Cs₃LaBi₂S₆ (space group C2/m) / r2SCAN+rVV10 / electron effective mass m_n* (density of states): 1.0 m_0 / N_C (300 K): 2.5e+19 per cm³ / ΔE to next CB: 0.79 eV / effective mass (holes): 1.6 m_0 / hole DOS effective mass: 3.3 m_0 / effective density of states in the valence band at room temperature: 1.5e+20 per cm³
yttrium oxycarbonate (space group Ama2) / r2SCAN / electron effective mass m_n* (density of states): 1.9 m_0 / N_C (300 K): 6.4e+19 per cm³ / ΔE to next CB: 0.00 eV / effective mass (holes): 2.8 m_0 / hole DOS effective mass: 7.2 m_0 / effective density of states in the valence band at room temperature: 4.8e+20 per cm³
C₇H₁₀N₂O₆ (space group P2₁) / r2SCAN+rVV10 / electron effective mass m_n* (density of states): 8.9 m_0 / N_C (300 K): 6.6e+20 per cm³ / ΔE to next CB: 0.00 eV / effective mass (holes): 11 m_0 / hole DOS effective mass: 9.1 m_0 / effective density of states in the valence band at room temperature: 6.9e+20 per cm³
Y₄Cu₇O₁₆ (space group P-1) / r2SCAN / electron effective mass m_n* (density of states): 9.3 m_0 / N_C (300 K): 7.1e+20 per cm³ / spacing of the two lowest conduction bands in the spin channel of the CBM: 0.00 eV / energy of the opposite-spin conduction band minimum above the CBM: 0.00 eV / effective mass (holes): 9.4 m_0 / hole DOS effective mass: 4.2 m_0
C₁₁H₂₀AuClN₄O (space group P-1) / r2SCAN+rVV10 / electron effective mass m_n* (density of states): 3.6 m_0 / N_C (300 K): 1.7e+20 per cm³ / ΔE to next CB: 0.93 eV / effective mass (holes): 2.9 m_0 / hole DOS effective mass: 5.1 m_0 / effective density of states in the valence band at room temperature: 2.9e+20 per cm³
CaCuSF (space group P4/nmm) / r2SCAN / electron effective mass m_n* (density of states): 0.40 m_0 / N_C (300 K): 6.2e+18 per cm³ / ΔE to next CB: 0.77 eV / effective mass (holes): 1.5 m_0 / hole DOS effective mass: 5.0 m_0 / effective density of states in the valence band at room temperature: 2.8e+20 per cm³
Na3Tl2AcO6 (space group C2/m) / r2SCAN / electron effective mass m_n* (density of states): 0.30 m_0 / N_C (300 K): 4.2e+18 per cm³ / ΔE to next CB: 2.12 eV / effective mass (holes): 1.7 m_0 / hole DOS effective mass: 3.4 m_0 / effective density of states in the valence band at room temperature: 1.6e+20 per cm³
KCe2Br6 (space group C2/m) / r2SCAN+U / electron effective mass m_n* (density of states): 6.8 m_0 / N_C (300 K): 4.5e+20 per cm³ / spacing of the two lowest conduction bands in the spin channel of the CBM: 0.30 eV / energy of the opposite-spin conduction band minimum above the CBM: 0.59 eV / hole DOS effective mass: 15 m_0 / effective density of states in the valence band at room temperature: 1.4e+21 per cm³
KMgNpCl6 (space group P-31c) / r2SCAN+rVV10 / electron effective mass m_n* (density of states): 24 m_0 / N_C (300 K): 2.9e+21 per cm³ / spacing of the two lowest conduction bands in the spin channel of the CBM: 0.00 eV / energy of the opposite-spin conduction band minimum above the CBM: 0.84 eV / hole DOS effective mass: 23 m_0 / effective density of states in the valence band at room temperature: 2.7e+21 per cm³
terbium oxyselenide (space group P-3m1) / r2SCAN / electron effective mass m_n* (density of states): 0.99 m_0 / N_C (300 K): 2.5e+19 per cm³ / ΔE to next CB: 2.15 eV / effective mass (holes): 0.79 m_0 / hole DOS effective mass: 1.9 m_0 / effective density of states in the valence band at room temperature: 6.8e+19 per cm³
YFeGe₂O₇ (space group C2/m) / r2SCAN+U / electron effective mass m_n* (density of states): 28 m_0 / N_C (300 K): 3.7e+21 per cm³ / spacing of the two lowest conduction bands in the spin channel of the CBM: 0.00 eV / effective mass (holes): 12 m_0 / hole DOS effective mass: 10 m_0 / effective density of states in the valence band at room temperature: 7.9e+20 per cm³
MnTcO₄Br (space group C2/m) / r2SCAN+U / electron effective mass m_n* (density of states): 6.8 m_0 / N_C (300 K): 4.4e+20 per cm³ / spacing of the two lowest conduction bands in the spin channel of the CBM: 0.01 eV / effective mass (holes): 9.2 m_0 / hole DOS effective mass: 8.6 m_0 / effective density of states in the valence band at room temperature: 6.3e+20 per cm³
KIrF₅ (space group C2/c) / r2SCAN / electron effective mass m_n* (density of states): 41 m_0 / N_C (300 K): 6.7e+21 per cm³ / spacing of the two lowest conduction bands in the spin channel of the CBM: 0.00 eV / effective mass (holes): 5.4 m_0 / hole DOS effective mass: 12 m_0 / effective density of states in the valence band at room temperature: 1.1e+21 per cm³
Ag2PtBr6 (space group R-3) / r2SCAN+rVV10 / electron effective mass m_n* (density of states): 5.0 m_0 / N_C (300 K): 2.8e+20 per cm³ / ΔE to next CB: 0.18 eV / effective mass (holes): 2.7 m_0 / hole DOS effective mass: 8.0 m_0 / effective density of states in the valence band at room temperature: 5.6e+20 per cm³
LiFeV(P₂O₇)₂ (space group P1) / r2SCAN+U / electron effective mass m_n* (density of states): 5.7 m_0 / N_C (300 K): 3.4e+20 per cm³ / spacing of the two lowest conduction bands in the spin channel of the CBM: 0.18 eV / energy of the opposite-spin conduction band minimum above the CBM: 0.85 eV / effective mass (holes): 24 m_0 / hole DOS effective mass: 9.8 m_0
Rb₂LiRh₃F₁₂ (space group R-3m) / r2SCAN / electron effective mass m_n* (density of states): 19 m_0 / N_C (300 K): 2.1e+21 per cm³ / ΔE to next CB: 0.00 eV / effective mass (holes): 11 m_0 / hole DOS effective mass: 13 m_0 / effective density of states in the valence band at room temperature: 1.2e+21 per cm³